| crystal | symmetry | theory | result |
|---|---|---|---|
| Ag2PtBa3 | #10 | r²SCAN | interband ε2 (0.5 eV) 32; interband ε2 (0.75 eV) 31; interband ε2 (1 eV) 22; interband ε2 (1.25 eV) 14; interband ε2 (1.5 eV) 11; interband ε2 (2 eV) 8.2 |
| Al2AuPtZr2 | #187 | r²SCAN | bulk modulus 145 GPa |
| Li3DyEr2Te6 | C2/m | r2SCAN+rVV10 | nearest neighbours (Li–Te) 3.01 Å; nearest neighbours (Er–Te) 3.04 Å; nearest neighbours (Dy–Te) 3.06 Å |
| Y3Mg2TiS8 | R-3m | r2SCAN shifted to the HSE06 gap | calculated onset above band gap 0.33 eV; onset of direct absorption at 10 per μm 2.36 eV; direct absorption at 589 nm 0.00 per μm; efficiency of an ideal solar cell 0.5 μm thick by direct absorption 6.4 % |